DFT results

solid Ga(C7H9N)Cl3 (C7H9N has SMILES Cc1cncc(C)c1) (crystalline molecular solid, P-1 symmetry, primitive-cell Z = 2) was studied in r2SCAN+rVV10//rev-vdW-DF2 (remark: the same calculation in rev-vdW-DF2 missed its lab check on differences between like compounds), where its static sublimation energy (no vibrations) equals 126.9 kJ/mol and its sublimation enthalpy at 298 K equals 120.0 kJ/mol.
the gas-phase dissociative ionization e⁻ + C2F5CH=CH2 → C2F5⁺ + C2H3 + 2 e⁻ (parent molecule: 3,3,4,4,4-pentafluoro-1-butene) was studied in ωB97M-V//ωB97X-D3(BJ), where its thermochemical threshold energy at 0 K equals 13.71 eV.
The point defect B(As) in zinc-blende AlAs (space group F-43m) (-2 charge state, excluding phonon scattering by free carriers) was studied in r2SCAN + T-matrix and Boltzmann transport (remark: this method missed its lab check on dopants that give free carriers; the defect's scattering is probably a little low), where its lattice thermal conductivity at 300 K (1e17 defects/cm³) equals 100 W/(m K), its lattice thermal conductivity at 300 K (1e18 defects/cm³) equals 98.7 W/(m K), its lattice thermal conductivity at 300 K (1e19 defects/cm³) equals 86.6 W/(m K), its lattice thermal conductivity at 300 K (1e20 defects/cm³) equals 50.9 W/(m K) and its lattice thermal conductivity at 300 K (1e21 defects/cm³) equals 19.4 W/(m K).
Within CCSD(T)//ωB97X-D3(BJ), the gas-phase dissociative ionization e⁻ + IrOBr4 → IrOBr3⁺ + Br + 2 e⁻ (remark: not checked against measurements; some of this molecule's thresholds have a large triples correction) is found to have a thermochemical threshold energy at 0 K of 10.36 eV.